Crystal; Symmetry; Case; Functional; Remark; Formation enthalpy [eV]
GaAl2As2P; P3m1; neutral As antisite on the Al site (next to 3 As and 1 P), pure-element reservoirs, 24-atom supercell; optB88-vdW; doubtful: it includes the strain energy of another functional's geometry; 2.81
MgZn3O4; Amm2; neutral O vacancy (next to 2 Mg and 2 Zn), pure-element reservoirs, 32-atom supercell; PBEsol; -; 4.84
GaAl5N6; Cm; neutral native Al interstitial, pure-element reservoirs, 36-atom supercell; PBE; -; 7.97
B-type scandium(III) oxide; C2/m; neutral native O interstitial, 30-atom cell, O-rich growth conditions; vdW-DF-cx; doubtful: it includes the strain energy of another functional's geometry; 0.91
Zn3S2Se; Cm; neutral Zn vacancy (site 1 of 6), pure-element reservoirs, 36-atom supercell; r2SCAN; doubtful: it includes the strain energy of another functional's geometry; 4.24
TiSiN2O; P1; neutral Si antisite on the Ti site, pure-element reservoirs, 30-atom supercell; PBE; doubtful: it includes the strain energy of another functional's geometry; 0.47
marcasite-type iron diselenide; -; neutral Cu interstitial, 24-atom cell, Fe-rich growth conditions; PBE; doubtful; 2.25
Mg3In2SiO8; P1; neutral In vacancy (site 1 of 2), pure-element reservoirs, 28-atom supercell; PBEsol; doubtful: it relaxed to a cell whose proportions differ from the given one's by over 8%; 9.01